Computed values

[PBEsol] polar orthorhombic (Pca21) HfO2, (011) film at 0% biaxial strain, uniform polarization reversal with the polar and spacer layers swapping roles (remark: not checked against measurements): polarization switching barrier = 82.1 meV per formula unit, spontaneous polarization P_s (half the switched charge along c) = 54.4 μC cm⁻²
[HSE06 on r²SCAN+rVV10 geometries] polar orthorhombic (Pca21) ZrO₂ with Ce on 3.12% of the cation sites, σ = 0, Zr₃₁CeO₆₄ SQS (one configuration), homogeneous P reversal through Pbcm, O anions traversing the metal planes (remark: not checked against measurements): polarization switching barrier = 162.9 meV per formula unit
[HSE06 on r²SCAN+rVV10 geometries] Zn-doped wurtzite Al₀.₆₇Sc₀.₃₃N with 18.8% cation substitution and compensating N vacancies on 6.25% of N sites, zero stress, single Al₂₃Sc₁₆Zn₉N₄₅ SQS, lowest-energy unconstrained switching path found, 48 f.u. reversed (remark: not checked against measurements): polarization switching barrier = 31.2 meV per formula unit
[PBEsol] ZrO₂ in space group Pca2₁ (No. 29), (001) film, biaxial strain ε = -3%, uniform switching, spacer layer becoming polar and polar layer becoming spacer (remark: not checked against measurements): polarization switching barrier = 44.8 meV per formula unit, spontaneous polarization P_s (half the switched charge along c) = 64.4 μC cm⁻²
[r2SCAN] polar orthorhombic (Pca21) HfO2 with Sr on 3.12% of the cation sites and compensating vacancies on 1.56% of the O sites, (001) film at -3% biaxial strain, one quasi-random Hf31SrO63 cell, uniform polarization reversal with the polar and spacer layers swapping roles (remark: not checked against measurements): polarization switching barrier = 91.3 meV per formula unit, E_reversed − E_initial (dopants fixed in place) = 31.1 meV per formula unit, spontaneous polarization P_s (half the switched charge along c) = 57.1 μC cm⁻²
[LDA] Mg-doped wurtzite ZnO with Mg on 16.7% of cation sites, (0001) film, 0% biaxial strain, Zn₄₀Mg₈O₄₈ SQS cell, homogeneous polarization switching via the h-BN-like structure (remark: not checked against measurements): polarization switching barrier = 239.1 meV per formula unit, E_reversed − E_initial (dopants fixed in place) = -0.1 meV per formula unit
[r²SCAN+rVV10] Mg-doped wurtzite ZnO with Mg on 50% of cation sites, (0001)-oriented film at 0% biaxial strain, single Zn₂₄Mg₂₄O₄₈ special quasirandom structure, lowest unconstrained polarization-switching path found for 48 formula units (remark: not checked against measurements): polarization switching barrier = 58.1 meV per formula unit
[r²SCAN+rVV10] Mg-doped polar orthorhombic ZrO₂ (Pca2₁) with Mg on 3.12% of cation sites and charge-compensating vacancies on 1.56% of O sites, (001)-oriented film at -2% biaxial strain, single Zr₃₁MgO₆₃ special quasirandom structure, lowest unconstrained polarization-switching path found for 32 formula units (remark: not checked against measurements; the path passes a structure below both polar states): polarization switching barrier = 26.3 meV per formula unit
[LDA] Yb-doped wurtzite GaN with Yb on 16.7% of cation sites, zero stress, single Ga₄₀Yb₈N₄₈ SQS, lowest-energy unconstrained switching path found, 48 f.u. reversed (remark: not checked against measurements): polarization switching barrier = 97.6 meV per formula unit
[r²SCAN+rVV10] wurtzite GaN with Zn on 4.17% of the cation sites and Ta on 2.08% of the cation sites, stress-free, one quasi-random Ga45Zn2TaN48 cell, lowest unconstrained path found for polarization reversal in 48 formula units (remark: not checked against measurements): polarization switching barrier = 116.5 meV per formula unit
[r²SCAN+rVV10] polar orthorhombic (Pca2_1) Hf₀.₅Zr₀.₅O₂, Sc on 6.25% of cation sites, compensating O vacancies on 1.56% of O sites, uncompensated O vacancies on 3.12% of O sites, zero stress, single Hf₁₅Zr₁₅Sc₂O₆₁ SQS, lowest-energy unconstrained switching path found, 32 f.u. reversed (remark: not checked against measurements; its saddle is one of uniform reversal; a path that begins at a vacancy wasn't tried): polarization switching barrier = 43.8 meV per formula unit
[LDA] polar orthorhombic (Pca21) ZrO2 with Ga on 3.12% of the cation sites and Nb on 3.12% of the cation sites, stress-free, one quasi-random Zr30GaNbO64 cell, lowest unconstrained path found for polarization reversal in 32 formula units (remark: not checked against measurements): polarization switching barrier = 18.5 meV per formula unit
[LDA] cation-codoped polar orthorhombic HfO₂ containing Gd (6.25% of cation sites) and Ta (6.25% of cation sites), σ = 0, Hf₂₈Gd₂Ta₂O₆₄ SQS (one configuration), homogeneous P reversal through Pbcm, O anions traversing the metal planes (remark: not checked against measurements): polarization switching barrier = 156.0 meV per formula unit, E_reversed − E_initial (dopants fixed in place) = 0.3 meV per formula unit, spontaneous polarization P_s (half the switched charge along c) = 67.2 μC cm⁻²
[r²SCAN+rVV10] La-doped polar orthorhombic Hf₀.₅Zr₀.₅O₂ (Pca2₁) with La on 12.5% of cation sites and charge-compensating vacancies on 3.12% of O sites, zero stress, single Hf₁₄Zr₁₄La₄O₆₂ SQS, lowest-energy unconstrained switching path found, 32 f.u. reversed (remark: not checked against measurements): polarization switching barrier = 79.4 meV per formula unit
[PBEsol] Er-doped wurtzite AlN with Er on 41.7% of cation sites, zero stress, single Al₂₈Er₂₀N₄₈ SQS, lowest-energy unconstrained switching path found, 48 f.u. reversed (remark: not checked against measurements): polarization switching barrier = 42.1 meV per formula unit
[PBEsol] HfO₂ in the polar orthorhombic Pca2_1 structure with Y replacing 12.5% and Si replacing 6.25% of the cations, charge-balanced by vacancies on 3.12% of the O sites, zero stress, single Hf₂₆Y₄Si₂O₆₂ SQS, lowest-energy unconstrained switching path found, 32 f.u. reversed (remark: not checked against measurements; the polar phase is strongly distorted): polarization switching barrier = 96.8 meV per formula unit
[LDA] wurtzite Al0.67Sc0.33N with La on 16.7% of the cation sites, (0001) film at -3% biaxial strain, one quasi-random Al24Sc16La8N48 cell, uniform polarization reversal through the layered hexagonal structure (remark: not checked against measurements): polarization switching barrier = 351.7 meV per formula unit, E_reversed − E_initial (dopants fixed in place) = 1.7 meV per formula unit, spontaneous polarization P_s (half the switched charge along c) = 113.4 μC cm⁻²
[r2SCAN] cation-codoped polar orthorhombic Hf₀.₅Zr₀.₅O₂ containing Sc (6.25% of cation sites) and Ta (6.25% of cation sites), zero external stress, single Hf₁₄Zr₁₄Sc₂Ta₂O₆₄ SQS cell, concerted ferroelectric switching via tetragonal geometry (remark: not checked against measurements): polarization switching barrier = 61.4 meV per formula unit, E_reversed − E_initial (dopants fixed in place) = -1.1 meV per formula unit, spontaneous polarization P_s (half the switched charge along c) = 52.1 μC cm⁻²
[PBEsol] Sc-doped wurtzite GaN with Sc on 8.33% of cation sites, (0001)-oriented film at +1% biaxial strain, single Ga₄₄Sc₄N₄₈ special quasirandom structure, lowest unconstrained polarization-switching path found for 48 formula units (remark: not checked against measurements): polarization switching barrier = 100.6 meV per formula unit
[r2SCAN] Ca-doped polar orthorhombic HfO₂ (Pca2₁) with Ca on 3.12% of cation sites and charge-compensating vacancies on 1.56% of O sites, (001) thin film, in-plane biaxial strain 0%, one Hf₃₁CaO₆₃ quasirandom supercell, homogeneous ferroelectric switching along the polar/spacer layer-exchange path (remark: not checked against measurements): polarization switching barrier = 43.7 meV per formula unit, E_reversed − E_initial (dopants fixed in place) = 17.0 meV per formula unit, spontaneous polarization P_s (half the switched charge along c) = 48.4 μC cm⁻²
[r²SCAN+rVV10] O-deficient orthorhombic Pca2_1 ZrO₂ with uncompensated vacancies on 6.25% of the O sites, uniform P → −P switching, O through the cation planes via Pbcm, unstressed Zr₃₂O₆₀ cell (remark: not checked against measurements): polarization switching barrier = 83.8 meV per formula unit, E_reversed − E_initial (dopants fixed in place) = 3.1 meV per formula unit, spontaneous polarization P_s (half the switched charge along c) = 62.3 μC cm⁻²
[PBEsol] polar orthorhombic (Pca21) Hf0.5Zr0.5O2 with Ge on 6.25% of the cation sites, (111) film at -1% biaxial strain, one quasi-random Hf15Zr15Ge2O64 cell, uniform polarization reversal through the tetragonal structure (remark: not checked against measurements; the tetragonal structure is distorted): polarization switching barrier = 31.0 meV per formula unit, E_reversed − E_initial (dopants fixed in place) = 3.6 meV per formula unit, spontaneous polarization P_s (half the switched charge along c) = 48.1 μC cm⁻²
[r²SCAN+rVV10] Lu-doped wurtzite AlN with Lu on 33.3% of cation sites, (0001) film, -3% biaxial strain, Al₃₂Lu₁₆N₄₈ SQS cell, homogeneous polarization switching via the h-BN-like structure (remark: not checked against measurements): polarization switching barrier = 531.3 meV per formula unit, E_reversed − E_initial (dopants fixed in place) = 3.5 meV per formula unit, spontaneous polarization P_s (half the switched charge along c) = 126.2 μC cm⁻²
[HSE06 on r²SCAN+rVV10 geometries] In-doped wurtzite AlN with In on 16.7% of cation sites, (0001)-oriented film at +1% biaxial strain, single Al₄₀In₈N₄₈ special quasirandom structure, lowest unconstrained polarization-switching path found for 48 formula units (remark: not checked against measurements): polarization switching barrier = 89.1 meV per formula unit
[HSE06 on r²SCAN+rVV10 geometries] Ca-doped polar orthorhombic Hf₀.₅Zr₀.₅O₂ (Pca2₁) with Ca on 3.12% of cation sites and charge-compensating vacancies on 1.56% of O sites, (001)-oriented film at -3% biaxial strain, single Zr₁₆Hf₁₅CaO₆₃ special quasirandom structure, lowest unconstrained polarization-switching path found for 32 formula units (remark: not checked against measurements; the path passes a structure below both polar states): polarization switching barrier = 27.1 meV per formula unit
[r²SCAN+rVV10] wurtzite Ga0.75Sc0.25N with O on 6.25% of the anion sites and compensating vacancies on 2.08% of the cation sites, stress-free, one quasi-random Ga35Sc12N45O3 cell, lowest unconstrained path found for polarization reversal in 48 formula units (remark: not checked against measurements): polarization switching barrier = 93.9 meV per formula unit
[r2SCAN] Ga-doped wurtzite Al₀.₇₅Sc₀.₂₅N with Ga on 8.33% of cation sites, zero external stress, single Al₃₂Sc₁₂Ga₄N₄₈ SQS cell, concerted ferroelectric switching via layered hexagonal geometry (remark: not checked against measurements): polarization switching barrier = 149.6 meV per formula unit, E_reversed − E_initial (dopants fixed in place) = 5.3 meV per formula unit
[PBEsol] orthorhombic Pca2_1 HfO₂ doped with Sn on 6.25% of the cation sites, with uncompensated vacancies on 1.56% of the O sites, no applied stress, Hf₃₀Sn₂O₆₃ quasirandom supercell (one configuration), homogeneous reversal via polar-spacer layer interchange (remark: not checked against measurements): polarization switching barrier = 78.5 meV per formula unit, E_reversed − E_initial (dopants fixed in place) = 18.9 meV per formula unit, spontaneous polarization P_s (half the switched charge along c) = 50.9 μC cm⁻²
[r2SCAN] Ce-doped polar orthorhombic (Pca2_1) HfO₂ with Ce on 6.25% of cation sites, the dopants filling adjacent cation planes normal to the polar phase's c axis in turn, uniform P → −P switching, polar ↔ spacer layer conversion, unstressed Hf₃₀Ce₂O₆₄ cell (remark: not checked against measurements; another path to the same state is lower): polarization switching barrier = 55.8 meV per formula unit
[HSE06 on r²SCAN+rVV10 geometries] polar orthorhombic (Pca21) ZrO2 with Y on 6.25% of the cation sites and compensating vacancies on 1.56% of the O sites, (111) film at +1% biaxial strain, one quasi-random Zr30Y2O63 cell, lowest unconstrained path found for polarization reversal in 32 formula units (remark: not checked against measurements): polarization switching barrier = 19.2 meV per formula unit
[HSE06 on r²SCAN+rVV10 geometries] Sc-doped polar orthorhombic Hf₀.₅Zr₀.₅O₂ (Pca2₁) with Sc on 6.25% of cation sites and charge-compensating vacancies on 1.56% of O sites, (111) thin film, in-plane biaxial strain -3%, one Hf₁₅Zr₁₅Sc₂O₆₃ quasirandom supercell, homogeneous ferroelectric switching along the polar/spacer layer-exchange path (remark: not checked against measurements): polarization switching barrier = 35.3 meV per formula unit
[HSE06 on r²SCAN+rVV10 geometries] ZrO₂ in the polar orthorhombic Pca2_1 structure with Al replacing 3.12% and Y replacing 3.12% of the cations, charge-balanced by vacancies on 1.56% of the O sites, no applied stress, Zr₃₀AlYO₆₃ quasirandom supercell (one configuration), homogeneous reversal via polar-spacer layer interchange (remark: not checked against measurements): polarization switching barrier = 24.8 meV per formula unit